{"formula": "Fe4IrCoSi2", "sg": "P-4m2, tetragonal", "xc": "PET-OMat-S (machine-learned potential)", "bulk modulus [GPa]": 222}
{"formula": "SrPt4Sn", "sg": "F-43m", "xc": "DFT (PBEsol)", "bulk modulus [GPa]": 158}
{"formula": "C12H12N2Po2", "sg": "P-1, triclinic", "xc": "rVV10", "bulk modulus [GPa]": 13}
{"formula": "Pd6Cu2Zn", "sg": "Fmmm", "xc": "DFT (PBEsol)", "bulk modulus [GPa]": 188}
{"formula": "NbRu", "sg": "P4/nmm", "xc": "r2SCAN meta-GGA", "bulk modulus [GPa]": 223}
{"formula": "LuTi2Ir2", "sg": "I4/mmm, tetragonal", "xc": "PET-OMat-S (machine-learned potential)", "bulk modulus [GPa]": 149}
{"formula": "Al3NiPt", "sg": "P3m1, trigonal", "xc": "r2SCAN meta-GGA", "bulk modulus [GPa]": 154}
{"formula": "NiCu4Al2", "sg": "R-3m, rhombohedral", "xc": "EAM (force field)", "remark": "doubtful: it relaxed to a cell whose proportions differ from the given one's by over 8%", "bulk modulus [GPa]": 80}